## hydroxylated MgO(111), with 13.1 bridging OH per nm², recoil ejection of Mg from the surface, single trajectory, Mg bonded to 6 O atoms of the slab and 2.02 Å lower than the highest atom, given 22.13 eV of kinetic energy along the outward normal, 0.91 nm² supercell, T = 0 K
r²SCAN molecular dynamics results
kinetic energy of Mg along the surface normal at t = 85.83 fs: 2.69 eV